Simulation summary

With MACE-MPA-0 (machine-learned potential), we obtain for defect stannite In₂Se₄Zn an energy relative to the Aem2 structure of -10.08 meV/atom.